## ScZr₆Pb₂C₆ (#166)
DFT (r2SCAN) results
formation energy per atom: -0.77 eV per atom

## Mn2GaAl3B2 (Pmmn)
DFT (r2SCAN) results
formation energy per atom: -0.19 eV per atom

## CsY₃₀N₃₀ (#69)
DFT (PBEsol) results
formation energy per atom: -1.75 eV per atom

## Nb₂₀Ir₃Ga₇ (#6)
DFT (r2SCAN) results
formation energy per atom: -0.41 eV per atom

## Ca5In2Te6 (R-3m)
DFT (r2SCAN) results
formation energy per atom: -1.52 eV per atom

## Sr₃Mg₅Se₈ (#166)
r2SCAN+rVV10 results
formation energy per atom: -1.76 eV per atom

## Fe₃Co₇ (#166)
DFT (r2SCAN) results
formation energy per atom: -0.11 eV per atom

## TlCu₆Pd₂₅S₁₄ (#8)
DFT (r2SCAN) results
formation energy per atom: -0.31 eV per atom

## Cs8PbSn7I8O48 (P312)
r2SCANh results
formation energy per atom: -1.09 eV per atom

## Na₃Ge₃TaSi₂O₁₄ (#1)
DFT (r2SCAN) results
formation energy per atom: -2.39 eV per atom

## Sr₆Bi₃O (#42)
DFT (r2SCAN) results
formation energy per atom: -1.48 eV per atom

## Re₂OsGeAs₆ (#139)
r2SCAN+rVV10 results
formation energy per atom: -0.05 eV per atom